{"formula": "bare (001) surface of monoclinic WO3", "case": "reaction MoO2Cl2 → MoO2Cl* + Cl* (dissociative adsorption), 1.08 nm² slab cell", "xc": "transition-state theory on RPBE//r2SCAN+rVV10", "remark": "r2SCAN+rVV10 missed its lab check on barriers", "log10 of the reaction rate per free site in s⁻¹ from the gas at 1 Torr and 100 °C": -17.5, "log10 of the reaction rate per free site in s⁻¹ from the gas at 1 Torr and 200 °C": -14.1, "log10 of the reaction rate per free site in s⁻¹ from the gas at 1 Torr and 300 °C": -11.8, "log10 of the reaction rate per free site in s⁻¹ from the gas at 1 Torr and 400 °C": -10.1}
{"formula": "amorphous ternary oxide containing gallium and zinc in a mole ratio of 1 to 2", "case": "Ga atom (with a share of the trapped electrons; neighbours O at 1.88, 1.89 and 1.90 Å; nearest metal Ga at 2.56 Å; 1.6 Å from the defect) at an O vacancy (charge 0; the missing O was bonded to 2 Ga and 1 Zn; nearest metals Ga at 1.6 Å, Ga at 1.6 Å, Zn at 2.9 Å, Zn at 3.4 Å and Zn at 3.4 Å)", "xc": "r2SCAN", "remark": "not checked against measurements; a learned potential made the glass; includes a lasting rearrangement of the glass; with the core hole its sign may differ", "Ga 1s binding energy shift in the initial-state approximation, relative to the Ga mean in the pristine film [eV]": 0.27, "initial-state Ga 1s core-level shift (CLS) from the same atom's binding energy in the pristine structure [eV]": -0.06}
{"formula": "O vacancy in the near-interface region of crystalline monoclinic HfO2(001) on amorphous SiO2", "case": "0.5 Å into the monoclinic HfO2 from interface 2, at a site bonded to 2 Hf + 1 Si", "xc": "HISS", "remark": "one site in one model; the same calculation in HSE06 missed its lab check", "effective correlation energy U (negative for negative-U behavior), charge state -1 [eV]": 0.61}
{"formula": "hydrogenated amorphous silicon carbon nitride (SiCN:H) with 39 at.% H (model composition Si36N22C28H54)", "case": "reaction Si-H + NH3 → Si-NH2 + H2 of one molecule with one Si-H bond, cleavage of one typical 1.49 Å bond between the attacked Si (bonded to 1 H, 3 C) and H (bonded to 1 Si)", "xc": "PBE0-D3(BJ) on r2SCAN+rVV10 geometries", "remark": "not checked against measurements; the glass is a bond-switching model", "pre-reaction complex (PRC) formation energy from the free gas molecule and the empty glass host [eV]": -0.11}
{"formula": "aqueous conversion of [Co(C2H3O2)(H2O)5]²⁺ (octahedral, singlet, ligand bound by 1 carboxyl O) to [Co(C2H4O2)(OH)(H2O)4]²⁺ (octahedral, quintet, ligand bound by 1 carboxyl O, protonated at carboxyl O)", "case": "balanced by liquid water; ligand, in any protonation state: acetate", "xc": "ωB97M-V/SMD//B3LYP-D4 with no outer waters", "remark": "not checked against measurements", "standard free energy change ΔG° at 25 °C [kJ mol⁻¹]": 38.4}
{"formula": "LaF3(0001) surface", "case": "reaction La(NMe2)* + F* + Ga(NMe2)3(g) → La(NMe2)2* + GaF(NMe2)2(g) at a top La atom (originally bonded to 9 F), lateral cell area of 1.33 nm²", "xc": "RPBE//r2SCAN+rVV10", "remark": "not checked against measurements; a state may be metastable", "ΔE of ligand uptake [eV]": 1.45}
{"formula": "4H-SiC", "case": "substitutional manganese on the silicon site (Mn_Si), at a cubic (k) Si lattice site, total spin moment 3 μB in the 0 charge state and 4 μB in the -1 charge state", "xc": "HISS + one-dimensional multiphonon theory with HSE06 coupling", "remark": "from an extrapolated curve; other routes probably dominate; such values missed their lab check badly, and real capture can be far faster", "direct multiphonon-emission cross section for conduction-band electron capture at 300 K, q = 0 [cm²]": 1.4e-24, "direct non-radiative multiphonon capture cross-section for holes at 300 K, defect initially in charge state -1 [cm²]": 8.8e-20}
{"formula": "atomic Cl on the Si-terminated C54-TiSi2(111) surface", "case": "axes a < b < c, 1.5 Cl atoms/nm², most stable site", "xc": "rev-vdW-DF2", "remark": "the clean surface is partly reconstructed", "Cl local vibrational mode (LVM) frequency, lowest of three, host frozen [cm-1]": 93, "second lowest of the three Cl normal-mode frequencies in a rigid host [cm-1]": 112, "frozen-host frequency of the hardest of the three vibrational modes of the chlorine atom [cm-1]": 224}